Computed values

Within DFT (r2SCAN), CsY(BH4)4 (space group I4_1/a) is found to have a mean Bader basin volume (Cs) of 40.9 Å³, a mean Bader basin volume (Y) of 13.6 Å³, a mean Bader basin volume (B) of 4.0 Å³ and a mean Bader basin volume (H) of 11.2 Å³.

RbNaMnCl6 (space group P312) was studied in r²SCAN+U+rVV10, where its volume equals 29.3 Å³ per atom.